Compound	Symmetry	Method	Splitting of the top two valence bands [eV]
Ge2SeS3	Cm	r²SCAN+rVV10	0.35
C10H16Cl4Se	C2/c	r²SCAN+rVV10	0.06
YPdF7	P21/c	r²SCAN	0.00
MgBe2Br6	C2/c	r²SCAN+rVV10	0.00
Ca8AuAs5	I-4	r²SCAN+rVV10	0.00
La5CuTi2O7S5	Pnma	r²SCAN	0.00
Rb2SbOF5	I4mm	r²SCAN	0.00
Rb3PaGe2O8	P-3m1	r²SCAN	0.00
KNa2AlP2	Ibam	r²SCAN+rVV10	0.34
Ba3Ga2Te6	C2/c	r²SCAN+rVV10	0.22
Al(NH3)3Cl3	P-1	r²SCAN+rVV10	0.16
ErNbO4	C2/c	r²SCAN	0.09